r²SCAN+D3(BJ) gives selenium incorporated on the phosphorus sublattice (site 4 of 4) in Zr7P4 (space group P-1) (1 of 16 replaced) a ΔE_sub of 0.5 eV. MACE-MPA-0 (machine-learned potential) predicts that niobium incorporated on the molybdenum sublattice (site 2 of 2) in V5Mo3 (space group P4/mmm) (1 of 12 replaced) has a ΔE_sub of 0.5 eV.